Simulation summary

ReNd₂C₂ [Pnma, #62] by r2SCAN → cell volume per atom 18.3 Å³ per atom
In₂RhMg [Fm3̄m, #225] by r2SCAN → ρ 8.13 g/cm³, energy relative to the most stable decomposition products 165 meV/atom, cohesive energy (E_coh) 3.24 eV per atom, Fermi-level density of states 0.34 per eV per atom